DFT results

Task: estimate the DFT-HSE06 result for ordered Ta1.5Nb0.5Se (P4mm).
Answer: computed energy gap 0.00 eV

Task: estimate the DFT-r2SCAN result for Ni2PdGa (P4/mmm).
Answer: nickel electric field gradient (Vzz) -1.17 ×10²¹ V/m², Ni quadrupolar asymmetry parameter ηQ 0.39, Ni NQCC (absolute value) 4.59 MHz, position of the highest-frequency peak in the nickel NQR spectrum 2.35 MHz, palladium electric field gradient (Vzz) -7.02 ×10²¹ V/m² and Pd quadrupolar asymmetry parameter ηQ 0.00

Task: estimate the DFT-r2SCAN result for Cr2Pd8As (Immm).
Answer: mean atomic volume 15.4 Å³/atom

Task: estimate the r2SCAN+rVV10 result for Cs6HgCl8 (R-3).
Answer: energy above the ground-state hull 41 meV atom⁻¹, cohesive energy 3.08 eV/atom, volumetric mass density 3.90 g/cm3 and formation energy per atom including spin-orbit coupling -2.020 eV/atom

Q: What does DFT-r2SCAN give for IrB3 (P6_3/mmc)?
A: The nearest-neighbour spacing d(B–B) is 1.59 Å and the distance between the nearest iridium and boron atoms is 2.26 Å.

Task: estimate the DFT-r2SCAN result for Hf6NiAl2 (P-62m).
Answer: density of states at the Fermi energy 0.80 per eV per atom

Q: What does DFT-r2SCAN give for Ca2MgCu2 (Immm)?
A: The spectral reflectance R(λ) at 450 nm is 62 %, the spectral reflectance R(λ) at 550 nm is 77 %, the spectral reflectance R(λ) at 633 nm is 76 % and the spectral reflectance R(λ) at 650 nm is 76 %.

Task: estimate the DFT-r2SCAN result for Sc4C2PS (P-6m2).
Answer: absorptive part of the interband relative permittivity at 3 eV 7.1 and absorptive part of the interband relative permittivity at 5 eV 8.0

Q: What does DFT-r2SCAN give for Mg2TiPt3 (P4/mmm)?
A: The mean atomic volume is 15.5 Å³/atom.

Task: estimate the DFT-r2SCAN result for LiPuO2 (P2_1/c).
Answer: hole effective mass mh* at 18° from [001] 14 mₑ

Task: estimate the DFT-r2SCAN result for LiCm2IrO6 (P2_1/c).
Answer: net magnetic moment 12 μB per formula unit, μ_0M_s 1.18 T and DOS spin polarization at EF 100 %

Task: estimate the r2SCAN+rVV10 shifted to the HSE06 gap result for Cd2GeTe4 (I-4).
Answer: computed E_onset − Eg 0.09 eV, energy at which direct absorption first reaches 10 per micrometre 2.03 eV, α_dir(589 nm) 16 per μm and η_max of an ideal 0.5 μm thick solar cell (direct transitions only) 30.0 %

Q: What does DFT-r2SCAN give for La2Co2Rh3B4 (Fmmm)?
A: The mean atomic volume is 13.3 Å³/atom.

Q: What does DFT-r2SCAN give for Pd3Si (I-4)?
A: The density of states at the Fermi energy is 0.41 per eV per atom.

Task: estimate the DFT-r2SCAN result for La2Ru2Ga2B (C2/m).
Answer: shear modulus 26.3 GPa, tensile modulus 70.9 GPa, Poisson's ratio ν 0.35, volumetric mass density 7.50 g/cm3, inverse volume compressibility 66.6 GPa and AU 2.9

Task: estimate the r2SCAN+rVV10 result for C22H20N2O18U2 (P-1).
Answer: conduction-band effective mass at 6° from the a axis 9.3 mₑ and effective mass of electrons (12° from the normal to the a–c plane) 28 mₑ

Task: estimate the r2SCAN+rVV10 result for (NO2)BF4 (P21/c).
Answer: ⟨q_Bader⟩(B) 2.52 e, ⟨q_Bader⟩(N) 1.07 e, ⟨q_Bader⟩(O) -0.09 e and ⟨q_Bader⟩(F) -0.85 e

Q: What does DFT-r2SCAN give for Pd6AgSn (P4/mmm)?
A: The computed band-gap energy (incl. SOC) is 0.00 eV.

Q: What does DFT-r2SCAN give for the 121Sb Mössbauer spectrum of ordered LaRh2Sb0.5As1.5 (P-4m2)?
A: The Sb Mössbauer isomer shift with respect to InSb is 1.00 mm/s, the eQV_zz(Sb) is 7.63 mm/s, the antimony electric field gradient (Vzz) is -17.4 ×10²¹ V/m² and the Sb quadrupolar asymmetry parameter ηQ is 0.00.

Q: What does DFT-r2SCAN give for ScTaRu (I4/mmm)?
A: The distance between the nearest tantalum and ruthenium atoms is 2.69 Å and the distance between the nearest scandium and ruthenium atoms is 2.79 Å.

Task: estimate the DFT-r2SCAN result for LaCu3Zn2 (P6/mmm).
Answer: mean atomic volume 16.5 Å³/atom

Task: estimate the DFT-r2SCAN result for RbNa6SbO6 (R-3m).
Answer: energy above the ground-state hull 49 meV atom⁻¹, cohesive energy 3.48 eV/atom, volumetric mass density 3.76 g/cm3 and formation energy per atom including spin-orbit coupling -1.558 eV/atom

Q: What does r2SCAN+U give for Ni9O10 (P-1)?
A: The B0 is 189 GPa.

Task: estimate the r2SCAN+rVV10 result for LiAcOI2 (P4/nmm).
Answer: number of 6d electrons per actinium atom in filled states 1.3, Ac 6d-band center vs. VBM (occupied states) -2.72 eV, number of 5f electrons per actinium atom in filled states 0.4, Ac 5f-band center vs. VBM (occupied states) -2.16 eV, number of 2p electrons per oxygen atom in filled states 4.6 and O 2p-band center vs. VBM (occupied states) -2.34 eV